First-principles data

trigonal Ge3Si2C (space group P3m1, No. 156), Ga_Si (next to 4 Ge), 1 out of 8 / GFN1-xTB (tight binding) / D(E) averaged from about 0.4 eV below to about 0.4 eV above E_F: 0.182 states/eV per atom
Zr, (10-11) film, about 10 Å thick, with Y for the outermost Zr / RPBE+SOC / D(E) averaged from about 0.2 eV below to about 0.2 eV above E_F: 1.327 states/eV per atom